{"formula": "amorphous In-Ga-Zn oxide (In:Ga:Zn = 3:2:1)", "case": "O atom (bonded to 1 In and 2 Ga; 3.54 Å from the defect) at an O vacancy with one H 2.4 Å away (charge -1; as H on metal; the missing O was bonded to 1 In, 1 Ga and 2 Zn; the metals nearest to the vacant site are In at 1.7 Å, In at 1.9 Å, Ga at 2.5 Å, In at 2.5 Å and In at 3.4 Å)", "xc": "r2SCAN", "remark": "such values missed their lab check; a learned potential made the glass; it may ionize in a larger cell; metals trap two of the electrons, and in HSE06 such forms are almost never as stable as charge +1", "C_Q(¹⁷O) [MHz]": 5.50, "quadrupole asymmetry parameter η": 0.40}
{"formula": "a-InGaZnO (In:Ga:Zn = 5:1:3)", "case": "O atom (bonded to 2 In, 1 Ga and 1 Zn; 2.97 Å from the defect) at an O vacancy with one H 3.0 Å away (charge -1; as H on metal; the missing O was bonded to 1 Ga and 2 Zn; the metals nearest to the vacant site are Ga at 1.6 Å, Zn at 1.7 Å, Zn at 2.0 Å, Zn at 3.0 Å and Zn at 3.2 Å)", "xc": "HSE06 on r2SCAN geometries", "remark": "such values missed their lab check; a learned potential made the glass; it may ionize in a larger cell; metals trap two of the electrons, and in HSE06 such forms are almost never as stable as charge +1", "C_Q(¹⁷O) [MHz]": 2.28}
{"formula": "amorphous Ga-Zn oxide (Ga:Zn = 1:2)", "case": "O atom (bonded to 4 Zn; to 1 Ga and 3 Zn without the defect; 3.96 Å from the defect) at interstitial H (charge -1; as a hydroxyl; nearest metals Ga at 2.3 Å, Ga at 2.5 Å, Ga at 2.5 Å, Zn at 3.0 Å and Zn at 3.5 Å)", "xc": "HSE06 on r2SCAN geometries", "remark": "such values missed their lab check; a learned potential made the glass; metals trap two of the electrons, and in HSE06 such forms are almost never as stable as charge +1", "C_Q(¹⁷O) [MHz]": -0.89}
{"formula": "amorphous indium gallium oxide with an atomic In:Ga ratio of 1:5", "case": "O atom (bonded to 1 In and 2 Ga at 1.85 to 2.17 Å), quenched sample no. 5, free of defects", "xc": "r2SCAN", "remark": "such values missed their lab check; a learned potential made the glass", "C_Q(¹⁷O) [MHz]": 6.22, "quadrupole asymmetry parameter η": 0.42}
{"formula": "a-InGaZnO (In:Ga:Zn = 1:4:1)", "case": "O atom (bonded to 3 Ga at 1.87 to 2.09 Å), quenched sample no. 4, free of defects", "xc": "HSE06 on r2SCAN geometries", "remark": "such values missed their lab check; a learned potential made the glass", "C_Q(¹⁷O) [MHz]": 5.28}
{"formula": "a-InGaZnO (In:Ga:Zn = 2:1:3)", "case": "O atom (bonded to 2 In and 2 Zn; 3.54 Å from the defect) at interstitial H (charge +1; as a hydroxyl; nearest metals In at 2.4 Å, Zn at 2.4 Å, Zn at 2.5 Å, Zn at 2.6 Å and Zn at 2.7 Å)", "xc": "r2SCAN", "remark": "such values missed their lab check; a learned potential made the glass", "C_Q(¹⁷O) [MHz]": -2.39, "quadrupole asymmetry parameter η": 0.78}
{"formula": "amorphous indium gallium oxide with an atomic In:Ga ratio of 3:1", "case": "O atom (bonded to 3 In and 1 Ga; 3.41 Å from the defect) at interstitial H (charge +1; as a hydroxyl; nearest metals Ga at 2.5 Å, In at 2.5 Å, In at 2.6 Å, In at 2.6 Å and In at 3.1 Å)", "xc": "LAK on r2SCAN geometries", "remark": "such values missed their lab check; a learned potential made the glass", "C_Q(¹⁷O) [MHz]": -2.92}
{"formula": "amorphous InGaZnO4 of low density (4.75 g/cm³)", "case": "O atom (bonded to 1 In, 1 Ga and 1 Zn; to 1 In, 1 Ga and 2 Zn without the defect; 2.70 Å from the defect) at interstitial H (charge +1; as a hydroxyl; nearest metals Ga at 2.4 Å, Zn at 2.6 Å, In at 2.7 Å, Ga at 3.2 Å and Zn at 3.3 Å)", "xc": "HSE06 on r2SCAN geometries", "remark": "such values missed their lab check; a learned potential made the glass; includes a lasting rearrangement of the glass", "C_Q(¹⁷O) [MHz]": 4.93}
{"formula": "amorphous indium zinc oxide with an atomic In:Zn ratio of 5:1", "case": "O atom (bonded to 3 In; 2.68 Å from the defect) at interstitial H (charge -1; as H on metal; nearest metals In at 1.8 Å, In at 1.9 Å, In at 2.1 Å, Zn at 3.1 Å and In at 3.4 Å)", "xc": "LAK on r2SCAN geometries", "remark": "such values missed their lab check; a learned potential made the glass; the structure isn't a minimum in HSE06; usually not the lowest form at this charge", "C_Q(¹⁷O) [MHz]": 4.90}
{"formula": "amorphous indium zinc oxide with an atomic In:Zn ratio of 2:1", "case": "O atom (bonded to 3 In and 1 Zn at 2.05 to 2.27 Å), quenched sample no. 4, free of defects", "xc": "r2SCAN", "remark": "such values missed their lab check; a learned potential made the glass", "C_Q(¹⁷O) [MHz]": 3.64, "quadrupole asymmetry parameter η": 0.84}
{"formula": "amorphous Ga2O3", "case": "O atom (bonded to 3 Ga at 1.86 to 1.92 Å) (the lower in coupling of 2 such), quenched sample no. 6, free of defects", "xc": "HSE06 on r2SCAN geometries", "remark": "such values missed their lab check; a learned potential made the glass", "C_Q(¹⁷O) [MHz]": 5.85}
{"formula": "amorphous indium zinc oxide with an atomic In:Zn ratio of 1:2", "case": "O atom (bonded to 2 In and 1 Zn; to 2 In and 2 Zn without the defect; 1.71 Å from the defect) at interstitial H (charge -1; as a hydroxyl; nearest metals Zn at 2.5 Å, Zn at 2.7 Å, In at 2.8 Å, Zn at 2.8 Å and In at 3.1 Å)", "xc": "LAK on r2SCAN geometries", "remark": "such values missed their lab check; a learned potential made the glass; it may ionize in a larger cell; metals trap two of the electrons, and in HSE06 such forms are almost never as stable as charge +1; includes a lasting rearrangement of the glass", "C_Q(¹⁷O) [MHz]": 1.55}
{"formula": "a-InGaZnO (In:Ga:Zn = 3:1:1)", "case": "O atom (bonded to 2 In, 1 Ga and 1 Zn; 3.81 Å from the defect) at interstitial H (charge -1; as a hydroxyl; nearest metals Ga at 2.4 Å, In at 2.5 Å, In at 2.6 Å, Ga at 2.9 Å and In at 3.1 Å)", "xc": "r2SCAN", "remark": "such values missed their lab check; a learned potential made the glass; it may ionize in a larger cell; metals trap two of the electrons, and in HSE06 such forms are almost never as stable as charge +1; includes a lasting rearrangement of the glass", "C_Q(¹⁷O) [MHz]": -2.12, "quadrupole asymmetry parameter η": 0.59}
{"formula": "amorphous indium gallium oxide with an atomic In:Ga ratio of 2:1", "case": "O atom (bonded to 3 In and 1 Ga; 3.20 Å from the defect) at an O vacancy holding one H (charge +1; as H on metal; the missing O was bonded to 2 In and 1 Ga; nearest metals In at 1.9 Å, Ga at 2.0 Å, In at 2.5 Å, In at 3.4 Å and In at 3.4 Å)", "xc": "HSE06 on r2SCAN geometries", "remark": "such values missed their lab check; a learned potential made the glass", "C_Q(¹⁷O) [MHz]": 4.63}
{"formula": "amorphous indium gallium oxide with an atomic In:Ga ratio of 1:2", "case": "O atom (bonded to 2 In and 2 Ga; 2.73 Å from the defect) at an O vacancy (charge +2; the missing O was bonded to 2 In and 1 Ga; nearest metals In at 2.2 Å, In at 2.3 Å, Ga at 2.8 Å, Ga at 3.3 Å and Ga at 3.5 Å)", "xc": "r2SCAN", "remark": "such values missed their lab check; a learned potential made the glass; includes a lasting rearrangement of the glass; the sign means little, as η is near 1", "C_Q(¹⁷O) [MHz]": 3.96, "quadrupole asymmetry parameter η": 0.90}
{"formula": "amorphous In-Ga-Zn oxide (In:Ga:Zn = 4:1:1)", "case": "O atom (bonded to 3 In and 1 Ga; to 4 In and 1 Ga without the defect; 3.05 Å from the defect) at interstitial H (charge +1; as a hydroxyl; nearest metals Zn at 2.3 Å, Ga at 2.5 Å, In at 2.6 Å, In at 3.4 Å and In at 3.4 Å)", "xc": "LAK on r2SCAN geometries", "remark": "such values missed their lab check; a learned potential made the glass; includes a lasting rearrangement of the glass", "C_Q(¹⁷O) [MHz]": 2.51}
{"formula": "amorphous gallium zinc oxide with an atomic Ga:Zn ratio of 1:5", "case": "O atom (bonded to 1 Ga and 2 Zn; 3.94 Å from the defect) at an O vacancy holding one H (charge -1; as H on metal; the missing O was bonded to 4 Zn; nearest metals Zn at 1.6 Å, Zn at 1.8 Å, Zn at 1.8 Å, Zn at 2.5 Å and Zn at 3.4 Å)", "xc": "HSE06 on r2SCAN geometries", "remark": "such values missed their lab check; a learned potential made the glass; metals trap two of the electrons, and in HSE06 such forms are almost never as stable as charge +1", "C_Q(¹⁷O) [MHz]": -4.93}
{"formula": "amorphous Ga-Zn oxide (Ga:Zn = 2:1)", "case": "O atom (bonded to 3 Ga; 3.99 Å from the defect) at interstitial H (charge +1; as a hydroxyl; nearest metals Zn at 2.3 Å, Ga at 2.4 Å, Zn at 2.8 Å, Ga at 3.0 Å and Ga at 3.1 Å)", "xc": "HSE06 on r2SCAN geometries", "remark": "such values missed their lab check; a learned potential made the glass", "C_Q(¹⁷O) [MHz]": 5.23}
{"formula": "amorphous indium zinc oxide with an atomic In:Zn ratio of 1:3", "case": "O atom (bonded to 2 In and 1 Zn; 2.54 Å from the defect) at interstitial H (charge -1; as H on metal; nearest metals Zn at 1.6 Å, In at 1.9 Å, Zn at 2.7 Å, Zn at 3.0 Å and Zn at 3.1 Å)", "xc": "LAK on r2SCAN geometries", "remark": "such values missed their lab check; a learned potential made the glass; usually not the lowest form at this charge", "C_Q(¹⁷O) [MHz]": 4.77}
{"formula": "amorphous gallium zinc oxide with an atomic Ga:Zn ratio of 1:1", "case": "O atom (bonded to 1 Ga and 2 Zn; to 2 Ga and 2 Zn without the defect; 3.19 Å from the defect) at an O vacancy (charge 0; the missing O was bonded to 1 Ga and 2 Zn; nearest metals Ga at 1.5 Å, Zn at 1.6 Å, Zn at 1.8 Å, Zn at 2.9 Å and Zn at 3.8 Å)", "xc": "HSE06 on r2SCAN geometries", "remark": "such values missed their lab check; a learned potential made the glass", "C_Q(¹⁷O) [MHz]": 3.03}
{"formula": "amorphous gallium zinc oxide with an atomic Ga:Zn ratio of 5:1", "case": "O atom (bonded to 3 Ga and 1 Zn; to 2 Ga and 1 Zn without the defect; 2.88 Å from the defect) at an O vacancy (charge +2; the missing O was bonded to 2 Ga and 1 Zn; nearest metals Zn at 2.2 Å, Ga at 2.4 Å, Ga at 2.9 Å, Zn at 3.3 Å and Ga at 3.3 Å)", "xc": "HSE06 on r2SCAN geometries", "remark": "such values missed their lab check; a learned potential made the glass; includes a lasting rearrangement of the glass", "C_Q(¹⁷O) [MHz]": 5.74}
{"formula": "amorphous indium zinc oxide with an atomic In:Zn ratio of 1:1", "case": "O atom (bonded to 3 In and 1 Zn; 3.72 Å from the defect) at interstitial H (charge -1; as H on metal; nearest metals Zn at 1.7 Å, Zn at 1.7 Å, Zn at 2.1 Å, In at 3.4 Å and Zn at 3.5 Å)", "xc": "HSE06 on r2SCAN geometries", "remark": "such values missed their lab check; a learned potential made the glass; usually not the lowest form at this charge; includes a lasting rearrangement of the glass; the sign means little, as η is near 1", "C_Q(¹⁷O) [MHz]": -2.44}
{"formula": "amorphous In-Ga-Zn oxide (In:Ga:Zn = 5:1:6)", "case": "O atom (bonded to 1 In, 1 Ga and 2 Zn; 3.51 Å from the defect) at interstitial H (charge -1; as a hydroxyl; nearest metals Zn at 2.6 Å, In at 2.7 Å, Ga at 2.8 Å, In at 2.9 Å and In at 2.9 Å)", "xc": "r2SCAN", "remark": "such values missed their lab check; a learned potential made the glass; it may ionize in a larger cell; metals trap two of the electrons, and in HSE06 such forms are almost never as stable as charge +1", "C_Q(¹⁷O) [MHz]": -4.84, "quadrupole asymmetry parameter η": 0.88}
{"formula": "amorphous indium gallium oxide with an atomic In:Ga ratio of 1:1", "case": "O atom (bonded to 3 In; 3.27 Å from the defect) at an O vacancy (charge 0; the missing O was bonded to 3 In and 1 Ga; nearest metals Ga at 1.6 Å, In at 2.1 Å, In at 2.6 Å, In at 2.6 Å and Ga at 3.6 Å)", "xc": "LAK on r2SCAN geometries", "remark": "such values missed their lab check; a learned potential made the glass", "C_Q(¹⁷O) [MHz]": 3.96}
{"formula": "a-InGaZnO (In:Ga:Zn = 1:1:2)", "case": "O atom (bonded to 2 In and 2 Zn; 3.61 Å from the defect) at interstitial H (charge -1; as a hydroxyl; nearest metals Zn at 2.4 Å, Zn at 2.4 Å, Zn at 2.5 Å, Zn at 2.8 Å and In at 2.9 Å)", "xc": "LAK on r2SCAN geometries", "remark": "such values missed their lab check; a learned potential made the glass; it may ionize in a larger cell; metals trap two of the electrons, and in HSE06 such forms are almost never as stable as charge +1; includes a lasting rearrangement of the glass", "C_Q(¹⁷O) [MHz]": -2.44}
{"formula": "a-InGaZnO (In:Ga:Zn = 2:1:2)", "case": "O atom (bonded to 1 In and 2 Zn at 1.94 to 2.07 Å), quenched sample no. 5, free of defects", "xc": "HSE06 on r2SCAN geometries", "remark": "such values missed their lab check; a learned potential made the glass", "C_Q(¹⁷O) [MHz]": -2.17}
{"formula": "a-InGaZnO (In:Ga:Zn = 1:3:2)", "case": "O atom (bonded to 1 In, 1 Ga and 2 Zn at 1.85 to 2.41 Å), quenched sample no. 8, free of defects", "xc": "HSE06 on r2SCAN geometries", "remark": "such values missed their lab check; a learned potential made the glass", "C_Q(¹⁷O) [MHz]": -2.28}
{"formula": "a-InGaZnO (In:Ga:Zn = 1:2:1)", "case": "O atom (bonded to 3 Ga at 1.86 to 1.92 Å), quenched sample no. 8, free of defects", "xc": "r2SCAN", "remark": "such values missed their lab check; a learned potential made the glass", "C_Q(¹⁷O) [MHz]": 4.45, "quadrupole asymmetry parameter η": 0.63}
{"formula": "a-InGaZnO (In:Ga:Zn = 10:1:1)", "case": "O atom (bonded to 3 In at 1.97 to 2.20 Å), quenched sample no. 5, free of defects", "xc": "r2SCAN", "remark": "such values missed their lab check; a learned potential made the glass", "C_Q(¹⁷O) [MHz]": 3.73, "quadrupole asymmetry parameter η": 0.64}